DFT (PBEsol) predicts that LaIrAl6 (space group P4/mmm) has a D(E) averaged from about 0.2 eV below to about 0.2 eV above E$_F$ of 0.356 states/eV per atom, a modulus of rigidity (Hill average) of 54.23 GPa, a VRH Young's modulus of 137.1 GPa, an elastic modulus C$_{11}$ of 176.6 GPa, an elastic modulus C$_{12}$ of 50.95 GPa and an elastic modulus C$_{13}$ of 63.94 GPa.